Computed values

With DFT-r2SCAN, we obtain for orthorhombic cesium metaperiodate (CsIO₄) (Pnma) an average phonon frequency of the Cs atoms of 57 1/cm, an average phonon frequency of the I atoms of 223 1/cm and an average phonon frequency of the O atoms of 381 1/cm.
With r2SCAN and r2SCAN+rVV10, we obtain for monoclinic niobium(IV) bromide (NbBr₄) (C2/m) a highest polar longitudinal optical phonon frequency of 323 1/cm.
With DFT-r2SCAN, we obtain for AgAlSeS (I212121) (remark: signs depend on the cell's orientation) a second-order nonlinear coefficient d14 of -6.69 pm/V.
With DFT-r2SCAN, we obtain for monoclinic Ni₃Te₂ (P2₁/m) a shortest Ni–Te distance of 2.49 Å and a d_NN(Ni–Ni) of 2.58 Å.
Calculations on electrons in the conduction band of tetragonal CuGa₂AsTe₂ (I4̄m2) with HSE06 + SOC yield a maximum S²σ/τ at 300 K for abs(S) ≥ 100 μV/K of 10 ×10¹⁰ W/(m K² s).
With DFT-r2SCAN, we obtain for orthorhombic Sr₃Al₂N₄ (Pnna) a shortest Al–N distance of 1.89 Å and a shortest Sr–N distance of 2.50 Å.
With DFT-r2SCAN, we obtain for trigonal SrPtTeO₆ (P312) a main Raman peak position of 676 1/cm, a percentage of the total Raman spectral area in the strongest line of 60, a Raman scattering efficiency S of the strongest mode of 510 ×10⁻⁹ per cm per sr, a spectrally integrated Raman efficiency (all bands) of 860 ×10⁻⁹ per cm per sr and a Tr(ε_∞)/3 of 4.06.
Calculations on electrons in the conduction band of cubic Ga₈As₇P (F4̄3m) with HSE06 + SOC yield a peak relaxation-time-normalized power factor at 300 K of 10 ×10¹⁰ W/(m K² s), a peak relaxation-time-normalized power factor at 600 K of 40 ×10¹⁰ W/(m K² s) and a peak relaxation-time-normalized power factor at 900 K of 85 ×10¹⁰ W/(m K² s).
With DFT-r2SCAN, we obtain for monoclinic Cs₂NaMn(CN)₆ (P2₁/c) an rms vibrational amplitude of Cs in the a direction at 298 K of 0.217 Å, a Cs rms displacement from equilibrium along b, ⟨u_b²⟩^(1/2), at 298 K of 0.206 Å, a root-mean-square displacement of cesium along the c axis at 298 K of 0.203 Å, an rms vibrational amplitude of Na in the a direction at 298 K of 0.164 Å, a Na rms displacement from equilibrium along b, ⟨u_b²⟩^(1/2), at 298 K of 0.157 Å and a root-mean-square displacement of sodium along the c axis at 298 K of 0.147 Å.
With r2SCAN+U, we obtain for CaV3O7 (Pnma) a net spin moment of 0.00 μ_B/atom.
With DFT-r2SCAN, we obtain for cubic Be₄TeO₇ (F4̄3m) (remark: signs depend on the cell's orientation) an ionic contribution to the electro-optic coefficient r41 of -0.64 pm/V.
With DFT-r2SCAN, we obtain for CuAu-ordered GaAlN₂ (temperature: 600 K) an upper cut-off frequency enclosing 50% of the integrated spectral thermal conductivity κ(ω) for 100 nm grains of 170 1/cm and an upper cut-off frequency enclosing 90% of the integrated spectral thermal conductivity κ(ω) for 100 nm grains of 348 1/cm.